DFT (PBEsol) predicts that Sc20Zr7N26 [R3m] has a bulk modulus K of 221 GPa. r2SCAN meta-GGA gives NbGe [Cmcm, #63] a bulk modulus K of 163 GPa.